{"compound": "BiCoO3", "space_group": "Pnma, no. 62", "method": "r2SCAN+U", "K_0 [GPa]": 164}